First-principles data

Task: estimate the DFT (r2SCAN) result for a Ga atom (bonded to 5 O; 3.92 Å from the defect) at an O vacancy holding two H (charge +2; as one H on metal and a hydroxyl; the missing O was bonded to 3 In and 1 Ga; nearest metals Ga at 1.9 Å, In at 2.3 Å, In at 2.4 Å, In at 2.6 Å and In at 3.5 Å) in amorphous InGaZnO4 of low density (5.53 g/cm³) (remark: such values missed their lab check; a learned potential made the glass; includes a lasting rearrangement of the glass).
Answer: ⁷¹Ga quadrupolar coupling constant C_Q 14.8 MHz and EFG asymmetry parameter η 0.15